Simulation summary

[HSE06+D3] In3GaTe2Se2 (space group R3m, #160), -1.2% biaxial strain in the (0001) plane: volume = 31 Å³/atom